SiP2O6F2 (P-3) (+0.75% biaxial strain in the (0001) plane) was studied in HSE06+D3, where its strain normal to the (0001) plane equals -0.876 %.